Relaxed structures from a DFT study of a free-standing 1.02 nm diameter [010] nanowire of TiSi (Pnma); 20 atoms per repeat

They can include metastable forms, forms that only their symmetry keeps from distorting, and reference structures, such as a clean host or a free molecule. Many lattices were held, and may come from another functional.

A wire (10 Si and 10 Ti atoms), relaxed in PBEsol:
20
Lattice="3.633 0 0 0 21.4 0 0 -10.7 18.5329" pbc="T F F"
Si 2.725 4.292 4.664
Si 0.908 5.757 4.974
Ti 0.908 3.328 6.203
Ti 0.908 7.882 6.228
Ti 2.725 5.725 7.036
Si 2.725 3.218 7.913
Si 2.725 8.397 7.922
Si 0.908 1.749 8.338
Si 0.908 6.753 8.488
Ti 0.908 4.361 9.292
Ti 0.908 9.133 9.637
Ti 2.725 6.904 10.237
Ti 2.725 1.942 10.334
Si 2.725 4.336 11.08
Si 2.725 9.308 11.35
Si 0.908 5.74 11.588
Si 0.908 1.002 11.85
Ti 0.908 3.324 12.469
Ti 0.908 8.028 12.46
Ti 2.725 5.821 13.267

A wire (10 Si and 10 Ti atoms), relaxed in r2SCAN:
20
Lattice="3.633 0 0 0 21.4 0 0 -10.7 18.5329" pbc="T F F"
Si 2.725 4.299 4.626
Si 0.908 5.751 4.941
Ti 0.908 3.321 6.178
Ti 0.908 7.88 6.209
Ti 2.725 5.726 7.03
Si 2.725 3.195 7.903
Si 2.725 8.43 7.905
Si 0.908 1.729 8.307
Si 0.908 6.778 8.485
Ti 0.908 4.366 9.29
Ti 0.908 9.172 9.635
Ti 2.725 6.91 10.248
Ti 2.725 1.903 10.331
Si 2.725 4.321 11.101
Si 2.725 9.343 11.36
Si 0.908 5.727 11.618
Si 0.908 0.986 11.877
Ti 0.908 3.302 12.506
Ti 0.908 8.041 12.471
Ti 2.725 5.823 13.309

A wire (10 Si and 10 Ti atoms, spin-polarized), relaxed in r2SCAN:
20
Lattice="3.633 0 0 0 21.4 0 0 -10.7 18.5329" pbc="T F F"
Si 2.725 4.321 4.632
Si 0.908 5.747 4.959
Ti 0.908 7.978 6.147
Ti 0.908 3.331 6.184
Ti 2.725 5.699 7.055
Si 2.725 3.197 7.911
Si 2.725 8.393 7.901
Si 0.908 1.733 8.3
Si 0.908 6.782 8.473
Ti 0.908 4.367 9.292
Ti 0.908 9.161 9.619
Ti 2.725 6.916 10.235
Ti 2.725 1.899 10.319
Si 2.725 4.323 11.097
Si 2.725 9.325 11.358
Si 0.908 5.739 11.625
Si 0.908 0.959 11.867
Ti 0.908 3.286 12.501
Ti 0.908 8.056 12.511
Ti 2.725 5.789 13.344
